compound  space group  system  method  remark  result
Y₂MgHfO₆ (010)  P2₁/c  terminated by 2 O over YO  r2SCAN  -  occupied surface-state energy relative to the VBM 0.53 eV; offset of the empty surface band minimum below the bulk CBM 0.97 eV; tensile surface stress τ averaged over in-plane directions 1.0 N/m
C₇H₇MnN₇O (010)  Cc  terminated by N over H, N (out of CN), H (out of CH₂), HN (out of CHN), C (out of CHN), CH (out of CH₂), C (out of CN), 2 H, C and N  r2SCAN+rVV10  -  occupied surface-state energy relative to the VBM 0.37 eV; tensile surface stress τ averaged over in-plane directions 0.2 N/m
NaNpO₂(CO₃)  Pmn2₁  (110) facet, terminated by Na over O  r2SCAN  -  occupied surface-state energy relative to the VBM 0.44 eV; offset of the empty surface band minimum below the bulk CBM 0.14 eV; tensile surface stress τ averaged over in-plane directions 0.3 N/m
K₂CuP₄O₁₂ (010)  Cc  terminated by 2 O over 2 P  r2SCAN  -  occupied surface-state energy relative to the VBM 0.16 eV; offset of the empty surface band minimum below the bulk CBM 1.08 eV; tensile surface stress τ averaged over in-plane directions 0.4 N/m
C₁₂H₁₀O₂PbS₂ (102)  P2₁/c  terminated by H over 2 H  r2SCAN+rVV10  -  occupied surface-state energy relative to the VBM 0.10 eV; tensile surface stress τ averaged over in-plane directions 0.2 N/m
C9H4MnN2O4  P21/c  (10-3) surface, ending in O (out of C3ONH) over H (out of COH2), C (out of MnC2ON), CH (out of C2OH), CO (out of C2OH), MnCON (out of MnC2ON), COH (out of COH2), C3ONH, 2 C, C3NH (out of C3ONH) and COH2  r2SCAN+rVV10  -  occupied surface-state energy relative to the VBM 0.13 eV; tensile surface stress τ averaged over in-plane directions 0.1 N/m
AgMg₂GaSe₄ (001)  I-42m  terminated by half a plane of Mg over 2 Se  r2SCAN+rVV10  -  occupied surface-state energy relative to the VBM 0.52 eV; tensile surface stress τ averaged over in-plane directions -0.3 N/m
Tb₃InS₆ (010)  Pnnm  terminated by Tb over S and S  r2SCAN  4f levels left out  occupied surface-state energy relative to the VBM 0.68 eV; tensile surface stress τ averaged over in-plane directions 0.4 N/m
orthorhombic Zr₂WO₄(PO₄)₂ (010)  -  terminated by 2 O over 2 O (out of WO₂), W (out of WO₂) and 2 P  r2SCAN  -  occupied surface-state energy relative to the VBM 1.64 eV; offset of the empty surface band minimum below the bulk CBM 0.20 eV; tensile surface stress τ averaged over in-plane directions 0.4 N/m
TbMoO₄F (001)  P2₁/c  terminated by O over F (out of OF), O (out of OF) and Mo  r2SCAN  4f levels left out  occupied surface-state energy relative to the VBM 0.17 eV; tensile surface stress τ averaged over in-plane directions 0.8 N/m
monazite-type LaCrO₄ (011)  -  terminated by O over O and LaCr  r2SCAN+U  -  occupied surface-state energy relative to the VBM 0.23 eV; tensile surface stress τ averaged over in-plane directions 1.3 N/m
barite-type BaSeO₄ (100)  -  terminated by O over Ba  r2SCAN  -  occupied surface-state energy relative to the VBM 0.27 eV; tensile surface stress τ averaged over in-plane directions 0.2 N/m
Sr5(AsO4)3F  P63/m  (10-11) surface, ending in half a plane of O over Sr, O, half a plane of O and SrAsO  r2SCAN  -  occupied surface-state energy relative to the VBM 0.30 eV; offset of the empty surface band minimum below the bulk CBM 0.19 eV; tensile surface stress τ averaged over in-plane directions 0.0 N/m
Bi₂B₈O₁₅ (100)  P-1  terminated by BiB₂O₇ over BO  r2SCAN  -  occupied surface-state energy relative to the VBM 0.38 eV; offset of the empty surface band minimum below the bulk CBM 1.00 eV; tensile surface stress τ averaged over in-plane directions -0.2 N/m
CsN₃O₄ (010)  Pca2₁  terminated by Cs over O, O and N  r2SCAN  -  occupied surface-state energy relative to the VBM 0.31 eV; offset of the empty surface band minimum below the bulk CBM 0.33 eV; tensile surface stress τ averaged over in-plane directions 0.0 N/m
BaSi(PO₄)₂ (100)  C2/m  terminated by O over O  r2SCAN  -  occupied surface-state energy relative to the VBM 1.24 eV; offset of the empty surface band minimum below the bulk CBM 0.26 eV; tensile surface stress τ averaged over in-plane directions 1.4 N/m